First-principles data

| Formula | Space group | Method | dE_g/dP [meV/GPa] | Theoretical band-gap deformation potential dE_g/d ln V [eV] | Theoretical volume deformation potential of the minimum direct band gap [eV] | Bulk modulus (K) [GPa] |
|---|---|---|---|---|---|---|
| BaBiAsO6 | P312 | r2SCAN | 45.1 | -3.99 | -3.95 | 88.6 |
| C13H13F3O2 | P-1 | r2SCAN+rVV10 | -43.3 | 0.52 | 0.52 | 12.0 |
| C8H12CdCl2N6O6 | P-1 | r2SCAN+rVV10 | -16.6 | 0.29 | 0.09 | 17.4 |
| C14H12CuN4O4 | P21/c | r2SCAN+rVV10 | -15.3 | 0.24 | 1.25 | 15.7 |